Task: estimate the EAM (force field) result for intermetallic MoPd₃ in Pmm2 (remark: without LO-TO splitting).
Answer: highest Γ-point phonon frequency 199 1/cm

Task: estimate the rigid-ion Morse (force field) result for Sr₆ZrO₈ (strontium zirconium oxide) in Fm3̄m (remark: without LO-TO splitting).
Answer: highest Γ-point phonon frequency 682 1/cm

Q: What does HSE06 hybrid DFT give for ordered Sr₀.₇₅Ca₀.₂₅Br₂ in I4/mmm (under uniaxial strain of +3% in the [001] direction, other dimensions fixed) (remark: without LO-TO splitting)?
A: The highest Γ-point phonon frequency is 148 1/cm.

Task: estimate the HSE06 hybrid DFT result for CGe₂Si₅ in I4̄2m (remark: without LO-TO splitting).
Answer: highest Γ-point phonon frequency 693 1/cm

Task: estimate the SevenNet-0 (machine-learned potential) result for intermetallic Hf₂V₃Co in R3̄m (-1% uniaxial deformation along [112̄0]) (remark: without LO-TO splitting).
Answer: highest Γ-point phonon frequency 246 1/cm

Task: estimate the DFT (PBEsol) result for intermetallic Zr₂Ir₃Cd₂ in R3̄m (-1.2% uniaxial deformation along [11̄00]) (remark: without LO-TO splitting).
Answer: highest Γ-point phonon frequency 207 1/cm

Q: What does HSEsol give for intermetallic Nb₃Rh in Fm3̄m (remark: without LO-TO splitting)?
A: The highest Γ-point phonon frequency is 241 1/cm.

Q: What does MACE-MPA-0 (machine-learned potential) give for LiSc₂O₃H in Immm (remark: without LO-TO splitting)?
A: The highest Γ-point phonon frequency is 1897 1/cm.

Q: What does HSE03 give for Na₂BaPtO₄ (sodium barium platinum oxide) in I4̄m2 (remark: without LO-TO splitting)?
A: The highest Γ-point phonon frequency is 730 1/cm.

Task: estimate the r2SCAN meta-GGA result for Zn₃Ga₂Se₆ (zinc gallium selenide) in R3 (-1% uniaxial deformation along [0001]) (remark: without LO-TO splitting).
Answer: highest Γ-point phonon frequency 250 1/cm

Task: estimate the GFN1-xTB (tight binding) result for GaAl4As5 in I-4m2 (remark: without LO-TO splitting).
Answer: highest Γ-point phonon frequency 369 1/cm

Q: What does DFT (PBEsol) give for ordered Sc₀.₅Al₀.₅N in Pmc2₁ (-0.75% uniaxial deformation along [010]) (remark: without LO-TO splitting)?
A: The highest Γ-point phonon frequency is 744 1/cm.

Task: estimate the DFT (PBEsol) result for PdNiO₂ (palladium nickel oxide) in R3̄m (-1% isotropic strain within the (0001) plane) (remark: without LO-TO splitting).
Answer: highest Γ-point phonon frequency 623 1/cm

Q: What does HSE12s give for Al₄NAs₂P in R3m (remark: without LO-TO splitting)?
A: The highest Γ-point phonon frequency is 724 1/cm.

Q: What does HSE12s give for hcp gold (+0.5% uniaxial deformation along [112̄0]) (remark: doubtful: the k-mesh, or the interpolation on it, may be too coarse; without LO-TO splitting)?
A: The highest Γ-point phonon frequency is 142 1/cm.

Task: estimate the r2SCAN meta-GGA result for CdGaAsS in R3m (remark: without LO-TO splitting).
Answer: highest Γ-point phonon frequency 312 1/cm